Simulation summary

Co$_{5}$Ce$_{2}$P$_{3}$ (P$\bar{4}$m2)
functional: r2SCAN meta-GGA
remark: the magnetic order is undecided
maximum local magnetic moment: 1.97 Bohr magnetons
volume magnetization μ$_{0M}$: 0.14 T
magnitude of the spin polarisation P at the Fermi energy: 8 %